Computed values

compound	symmetry	system	method	remark	result
zinc-blende AlP	F-43m	Y on Al's site, neutral	r²SCAN + T-matrix and Boltzmann transport	this method missed its lab check	defect concentration at which κ_latt(300 K) is 10% below its defect-free value 2.1e+18 cm⁻³; defect concentration at which κ_latt(300 K) is 50% below its defect-free value 5.7e+19 cm⁻³
monoclinic HfO2	P21/c	Al on Hf's site next to interstitial H, charge -2	r²SCAN	-	O Bader charge (one atom, 0.4 Å from the defect center) -1.43 e; Hf Bader charge (one atom, 1.9 Å from the defect center) 2.61 e; Hf Bader charge (one atom, 2.1 Å from the defect center) 2.61 e; O Bader charge (one atom, 2.2 Å from the defect center) -1.38 e; O Bader charge (one atom, 2.5 Å from the defect center) -1.34 e; q_Bader(O) for one atom 2.8 Å from the defect center (lower of 2 distinct values at this distance) -1.41 e
amorphous InGaZnO4 with 6.9 OH groups/nm²	-	surface O atom (bonded to H and Ga, and to Hf of the adsorbate; 1.0 Å below the adsorbate-free surface's top heavy atom) beside the adsorbed product of the step O-H* + Hf(NMe2)4 → O-Hf(NMe2)3* + HNMe2, coverage 0.86 per nm²	r²SCAN+rVV10	one small patch, and a learned potential made the glass; the surface is metastable, as it has a lower form; the product may have lower forms	bonded O–H distance 0.97 Å; bonded O–Ga distance 2.04 Å; r(O_surf–Hf_ads) 2.21 Å
cubic wolfram (W)	Im-3m, cubic	interstitial I (I(i)) diffusion	r²SCAN	not checked against measurements; the small cell strains the interstitial, raising its energy; the small cell strains the saddle, raising its energy	migration energy for three-dimensional diffusion excluding zero-point energy 0.42 eV; ZPE-corrected migration barrier for 3D diffusion 0.40 eV
TaCl5 on clean CoSi2(111) with a Si-Co-Si trilayer termination	-	coverage 0.91 per nm², intact	r²SCAN+rVV10	at best metastable, as a reacted form is lower in r2SCAN+rVV10	d_min(Ta_ads-Si_surf) 3.13 Å; d_min(Ta_ads-Co_surf) 2.58 Å; d_min(Cl_ads-Si_surf) 2.21 Å; largest-magnitude change in Ta-Cl bond length on adsorption (signed) 0.346 Å
Langmuir–Hinshelwood step NiCl2* + Si* → NiCl* + SiCl* on the Ni-terminated (100) face of δ-Ni2Si (lattice parameters b < a < c)	-	-	rev-vdW-DF2	the saddle is only one stage's, and another may be higher; DFT didn't follow the whole path	Ni-Cl separation at the saddle point for the dissociating bond 2.33 Å; chlorine-silicon distance in the activated complex (bond being formed) 2.99 Å; transition-state imaginary-mode wavenumber with immobile slab atoms, sign dropped 28 cm⁻¹; net adsorbate charge at the transition state from Bader analysis -0.48 e; zero-point energy correction to the forward activation energy -0.01 eV
otherwise clean Si(001) surface in its 2×1 reconstruction under +1.5% in-plane strain	-	reaction H* + H* → H2(g) (recombinative desorption) at neighbouring atoms of two dimers in one row (Si-H and Si-H), 2.44 nm² cell	transition-state theory on HSE06-D3(BJ)//r²SCAN+rVV10	r2SCAN+rVV10 missed its lab check on barriers; a bare dimer is flat rather than buckled in some state; on this stretched face a flat dimer may be lower	log10 k (k in s⁻¹) at 400 °C -2.5; log10 k (k in s⁻¹) at 600 °C 1.3; log10 k (k in s⁻¹) at 800 °C 3.7; log10 k (k in s⁻¹) at 1000 °C 5.3
bixbyite diindium trioxide	-	Ag(In) defect, C2-symmetric In site, neutral, 1e20 defects/cm³	HSE06 (partly with r²SCAN force constants) + T-matrix and Boltzmann transport	the same calculation in r2SCAN missed its lab check; the change in the bonds probably reaches beyond the atoms calculated	reduction in lattice thermal conductivity at 300 K 4.5 %; Δ(1/κ) at 300 K 3.7 m K/kW
γ-NiZrH3	-	r2SCAN structure, axes a < c < b	GGA-PBEsol	-	G/A (ballistic) across (111) 0.563 ×10¹⁵ S/m²
WC	P-6m2	free-standing 1.85 nm thick (0001) film, 13 atomic layers, both faces W-terminated, 300 K, current along [1-100]	r²SCAN	not checked against measurements	Sharvin conductance per unit width with E_F shifted by -0.2 eV 9.38 G₀/nm; Sharvin conductance per unit width with E_F shifted by -0.1 eV 8.39 G₀/nm; Sharvin conductance per unit width with E_F shifted by +0.1 eV 7.25 G₀/nm; Sharvin conductance per unit width with E_F shifted by +0.2 eV 6.58 G₀/nm
amorphous In-Ga-Zn-O (In:Ga:Zn = 4:2:3)	-	O atom (bonded to 1 In and 2 Zn at 1.86 to 2.06 Å), defect-free, quenched sample 3	LAK on r²SCAN geometries	such values missed their lab check; a learned potential made the glass; the sign means little, as η is near 1	¹⁷O NMR quadrupolar coupling parameter C_Q -3.21 MHz
wurtzite cadmium monosulfide	P63mc, hexagonal	Ti(i) defect	HSE	a lower state may be missing; this method missed its lab check on levels	ZPL energy for electron capture by the +3 charge state 1.54 eV; Franck–Condon relaxation energy on electron trapping by the +3 charge state 0.49 eV; average phonon energy ⟨ħω⟩ for electron trapping at a defect of charge +3 33 meV; HR factor S, lower limit (e⁻ capture, charge state +3) 14.9; classical barrier for electron capture by multiphonon emission at a center of charge +3 0.57 eV; PL band maximum ħω_max for radiative capture of a CBM electron in charge state +3 1.05 eV